formula & symmetry & case & method & remark & result \\
\hline
WHfO$_{5}$ & Pm & O-site N (site 2 of 5), 20% N doping & PBEsol & doubtful & density of states within about 0.4 eV of the Fermi level 0.571 states/eV per atom \\
HfZrN2 & P-3m1 & neutral Hf vacancy (site 1 of 2), 36-atom cell & PBE & - & density of states within about 0.4 eV of the Fermi level 0.269 states/eV per atom \\
Ti$_{2}$GeSi$_{3}$ & C2 & - & r²SCAN & - & density of states within about 0.4 eV of the Fermi level 0.336 states/eV per atom \\
Ti$_{4}$NiCoRh$_{2}$ & P4/mmm & - & PBEsol & - & density of states within about 0.4 eV of the Fermi level 1.187 states/eV per atom; spin polarisation near the Fermi level 3.63 %; largest spin moment on one atom 0.887 μB \\
lonsdaleite-type tin & - & substitutional As impurity, substitution level 1/36 & LDA & - & density of states within about 0.4 eV of the Fermi level 0.192 states/eV per atom \\
Nb5Se4 & I4/m & - & GFN1-xTB (tight binding) & - & density of states within about 0.4 eV of the Fermi level 1.434 states/eV per atom \\
CaF2-type platinum dialuminide & - & neutral interstitial Pt, simulation box of 48 atoms & rev-vdW-DF2 & - & density of states within about 0.4 eV of the Fermi level 0.355 states/eV per atom \\
AlGaTi$_{2}$ & Pmmm & - & BLYP & - & density of states within about 0.4 eV of the Fermi level 0.812 states/eV per atom \\
Nb$_{2}$ZrHf$_{2}$S$_{10}$ & P1 & - & r²SCAN+D3(BJ) & - & density of states within about 0.4 eV of the Fermi level 0.297 states/eV per atom \\
B2 cobalt aluminide & Pm$\bar{3}$m & - & PBE & - & density of states within about 0.4 eV of the Fermi level 0.446 states/eV per atom \\
MoNbS$_{4}$ & - & freestanding sheet, in-plane strain ε$_{xx}$ = ε$_{yy}$ = -1% & revPBE & doubtful & density of states within about 0.4 eV of the Fermi level 0.477 states/eV per atom \\
NaTl-type lithium aluminide & - & neutral Al vacancy defect, simulation box of 32 atoms & optB88-vdW & - & density of states within about 0.4 eV of the Fermi level 0.184 states/eV per atom \\